Calculated properties

| formula | symmetry | system | method | remark | result |
|---|---|---|---|---|---|
| nickel monosilicide | Pnma, orthorhombic | H_i, most stable site, H next to 3 Ni and 2 Si | r²SCAN | rough, from a coarse k-mesh | Ω_rel 3.0 Å^3 |
| Al/Ir-terminated IrAl(110) with adsorbed Ir(C2H4)F5 | - | - | rev-vdW-DF2 | some starts fell apart, so it may be short-lived | net Bader charge of the adsorbate -1.77 e; adsorption-induced work function shift Δφ for a surface area of 1.02 nm² per adsorbate 0.37 eV; wavenumber of the stiffest harmonic adsorbate mode 3141 cm-1 |
| solution-phase reaction H3PO4 + GeF(OH)3 → HF + P(O)(OH)2(OGe(OH)3) with water as the solvent | - | undissociated molecules at 1 mol/L in pure water, no explicit solvent | ωB97M-V/SMD//B3LYP-D4 | checked against only a few measurements; the continuum hydrates HF too weakly | reaction free energy at 25 °C 28.1 kJ/mol; electronic reaction energy 14.7 kJ/mol |
| single Ru adatom on graphene under 3% of biaxial tension | - | - | r2SCAN+rVV10 | - | d_min(adatom–C) at the saddle point of the lowest-energy hopping path 2.00 Å; saddle-point height over the outermost atom of the clean surface, lowest-energy hopping path 1.98 Å; Bader charge at the saddle point of the lowest-barrier hop 0.39 e; magnitude of the Hirshfeld atomic spin population N↑ − N↓ of the adatom at the easiest hop's saddle point 1.86 μ_B |